Simulation summary

Calculations on Mo1 Se1 V2 [P4/nmm, No. 129] with r2SCAN yield a shear modulus of 35 GPa and a Young's modulus of 91 GPa.
Calculations on SrRhAl4Si2 [R-3m] with r2SCAN yield a shear modulus of 41 GPa and a Young's modulus of 105 GPa.